| crystal | space group | case | functional | refractive index at 589 nm with excitons | observed |
|---|---|---|---|---|---|
| orthorhombic Mg3BaO4 | Cmmm | - | HSE06+BSE | 1.999 | - |
| Fr2BaSrF6 | Fm-3m | - | HSE06+BSE | 1.565 | - |
| orthorhombic ordered Mg0.75Zn0.25O | Cmmm | at 2 GPa | HSE06+BSE | 1.907 | - |
| tetragonal ordered Sn0.5Ge0.5O2 | P-421m | - | HSE06+BSE | 2.048 | - |
| monoclinic ZnBa2O2I2 | C2/m | - | HSE06+BSE | 2.212 | - |
| orthorhombic HZnOF | Pnma | shear strain of +3% between the [100] and [010] directions | HSE06+BSE | 1.723 | - |
| m-HfO2 | - | - | G0W0+BSE | 2.204 | HfO2 (monoclinic, P21/c): refractive index = 1.88 (film, at 630 nm, sputtered 120 min, 410 nm thick, spectrophotometry) |
| GaSiCN | P3m1 | on the lattice of AlSiCN | HSE06+BSE | 2.551 | - |
| orthorhombic AlLuMgO4 | Imma | - | HSE06+BSE | 1.904 | - |
| tetragonal Ta2CaO6 | P4/mmm | in the unit cell of SrTa2O6 | HSE06+BSE | 2.307 | - |
| trigonal ZnLiRbO2 | P3m1 | in the unit cell of KLiZnO2 | HSE06+BSE | 1.984 | - |
| hexagonal CaO | P63/mmc | - | HSE06+BSE | 1.954 | CaO (lime, Fm-3m): refractive index = 1.838 (at 589 nm) |
| Zn2SiO4 | Cmc21 | - | HSE06+BSE | 1.967 | Zn2SiO4 (willemite): refractive index = 1.691 (natural mineral) |
| hexagonal GaIn2LuO6 | P-6m2 | - | HSE06+BSE | 2.144 | - |
| trigonal Zr3SrBa2O9 | P3m1 | - | HSE06+BSE | 2.142 | - |
| tetragonal MgS | P42/mnm | - | HSE06+BSE | 2.190 | MgS (halite structure, Fm-3m): refractive index = 2.27 (at 589 nm) |
| cubic RaF2 | Fm-3m | - | HSE06+BSE | 1.606 | - |
| orthorhombic HfSrO3 | Cmcm | (010) biaxial strain, ε = +1.5% | HSE06+BSE | 2.109 | - |
| tetragonal Ba2HFI2 | P-4m2 | uniaxial strain ∥ [110]: +0.8% | HSE06+BSE | 2.254 | - |
| trigonal MgTe | P-3m1 | - | G0W0+BSE | 2.569 | - |
| triclinic BeMgCsI5 | P1 | - | HSE06+BSE | 2.044 | - |
| trigonal ZnSr2BaSi2O8 | P-3m1 | (11-20) biaxial strain, ε = -1.5% | HSE06+BSE | 1.907 | - |
| orthorhombic HfSn2SiO8 | Cmmm | - | HSE06+BSE | 2.000 | - |
| orthorhombic GaLiSSe | I212121 | - | HSE06+BSE | 2.572 | - |
| orthorhombic Mg3CaO4 | Cmmm | - | HSE06+BSE | 1.853 | - |
| rhombohedral GaBiO3 | R3c | - | HSE06+BSE | 2.572 | - |
| tetragonal AlAgSiSe4 | I-4 | uniaxial strain ∥ [001]: +1% | HSE06+BSE | 2.839 | - |
| orthorhombic SnZrO4 | Cmmm | at 2 GPa | G0W0+BSE | 2.079 | - |
| tetragonal Li3BrI2 | I4/mmm | - | G0W0+BSE | 2.033 | - |
| calcium titanate-type Al2MgO4 | - | - | HSE06+BSE | 1.794 | Al2MgO4 (spinel, Fd-3m): refractive index = 1.72 (visible light) |
| trigonal AlInScN3 | P3m1 | uniaxial strain ∥ [1-100]: -0.75% | HSE06+BSE | 2.840 | - |
| orthorhombic PbHfGe2O8 | Cmmm | in the unit cell of HfSnGe2O8 | HSE06+BSE | 2.192 | - |